DFT results

When a neutral V_Cu center (site 1 of 3) in Sn3GaCu4Sr2 in P-4m2, No. 115 (30-atom supercell, elemental reference states) is calculated with DFT (PBEsol), the formation enthalpy is 0.51 eV. We ran PET-OMat-S (machine-learned potential) on a neutral Fe_Mn center (14-fold site) in Fe4Mn8Y in I4/mmm, No. 139 (26-atom supercell, elemental reference states) and found that its formation enthalpy is 0.21 eV. We ran vdW-DF on a neutral V_Se center (site 2 of 10) in MoNb2Ta2Se10 in R3m, No. 160 (45-atom supercell, elemental reference states) (remark: doubtful: it includes the strain energy of another functional's geometry) and found that its formation enthalpy is 2.27 eV. When a neutral Sn_Pt center in SnPd8Pt2 in P-1, No. 2 (33-atom supercell, elemental reference states) is calculated with SOGGA11 (remark: doubtful: it includes the strain energy of another functional's geometry), the formation enthalpy is -1.90 eV. When a neutral V_Se center in ZnHg3S2Se2 in Pmm2, No. 25 (32-atom supercell, elemental reference states) is calculated with PET-OMat-S (machine-learned potential), the formation enthalpy is 1.26 eV. We ran DFT (PBEsol) on a neutral Cu_Se center in Cu2Sr2SSeF2 in P4mm, No. 99 (32-atom supercell, elemental reference states) (remark: doubtful) and found that its formation enthalpy is 3.83 eV. When a neutral V_Nb center (site 2 of 3) in Nb5TaC3 in R3, No. 146 (36-atom supercell, elemental reference states) is calculated with HSE06 hybrid DFT (remark: doubtful: it includes the strain energy of another functional's geometry), the formation enthalpy is 5.80 eV. When a neutral V_Ta center in CoTa4Si in P4/mcc, No. 124 (24-atom supercell, elemental reference states) is calculated with HSE06 hybrid DFT (remark: doubtful: it includes the strain energy of another functional's geometry), the formation enthalpy is 4.18 eV.